Calculated properties

compound; system; functional; remark; result
interstitial O₂ in amorphous In-Ga-O (In:Ga = 1:2); relative to O₂ in the gas phase, for EF at the conduction band minimum; HISS; "a learned potential made the glass; not checked against measurements, and a related check on crystals missed; without dispersion"; "site-to-site spread (1σ) in formation energy next to voids for charge state 0 0.36 eV; site-to-site spread (1σ) in formation energy next to voids for charge state -1 0.27 eV; site-to-site spread (1σ) in formation energy next to voids for charge state -2 0.39 eV"
interstitial H₂ molecule in a-InGaZnO of composition In:Ga:Zn = 5:1:3; relative to H₂ in the gas phase, for EF at the conduction band minimum; HISS; "a learned potential made the glass; not checked against measurements"; standard deviation in the energy of formation of non-dissociated H₂ across sites adjoining voids (net charge 0) 0.16 eV
interstitial O₂ in amorphous In-Zn-O (In:Zn = 5:1); relative to O₂ in the gas phase, for EF at the conduction band minimum; DFT (r2SCAN); "a learned potential made the glass; not checked against measurements, and a related check on crystals missed; without dispersion"; "site-to-site spread (1σ) in formation energy next to voids for charge state 0 0.26 eV; site-to-site spread (1σ) in formation energy next to voids for charge state -1 0.34 eV; site-to-site spread (1σ) in formation energy next to voids for charge state -2 0.34 eV"
interstitial H₂ molecule in a-InGaZnO of composition In:Ga:Zn = 2:1:3; relative to H₂ in the gas phase, for EF at the conduction band minimum; hybrid DFT (HSE06); "a learned potential made the glass; not checked against measurements"; standard deviation in the energy of formation of non-dissociated H₂ across sites adjoining voids (net charge 0) 0.16 eV